Simulation summary

formula; system; functional; remark; result
2×1 reconstruction of the clean Si(001) surface; reaction SiH3CH3(g) → SiH2CH3* + H* (dissociative adsorption) at facing atoms of two dimer rows (bare Si and bare Si), 2.36 nm² cell; RPBE//r²SCAN+rVV10; "not checked against measurements; a state with two lone dangling bonds may have a lower, spin-polarized form"; reaction energy ΔE, separated reactants → product -1.26 eV
bare Ir(111); "N atom (bonded to 2 C and Sn, and to Ir of the surface; one of 2 alike) of intact adsorbed Sn(NMe2)4, coverage 0.98 per nm²"; r²SCAN on r²SCAN+rVV10 geometries; "partly dissociated, with a bond stretched by over 18%; at best metastable, as a reacted form is lower"; "Bader atomic charge q(N) in the electronic ground state -1.13 e; QTAIM charge of N in the presence of the core hole, including the hole's charge -1.14 e; adsorbate Bader electron gain in the core-hole state (overstates charge transfer) 0.76"
gaseous BH2(CO)⁻; singlet, anion of: carbonyldihydridoboron; ωB97X-D3(BJ); -; "energy of zero-point vibrations 0.706 eV; harmonic wavenumber of the lowest-frequency vibration 363 cm^-1; highest harmonic frequency ω_max 2559 cm^-1"
atomic B adsorbed on Mo(321) precovered with 23.4 B per nm²; 1.11 nm² cell; r²SCAN+rVV10//rev-vdW-DF2; "the same calculation in rev-vdW-DF2 missed its lab check on clean surfaces; the layer has a lower arrangement that the search missed"; "E_form using BH3 gas and H2 gas as references -0.88 eV; adsorption energy difference from the bare surface (positive if weaker) 0.55 eV"